Calculated properties

Compound, Space group, Method, Surface formation energy [J/m²]
orthorhombic lanthanum indate (120) surface, Pnma, r2SCAN, 1.31
Sb4Te2Se (0001) surface, R-3m, r²SCAN+rVV10, 0.16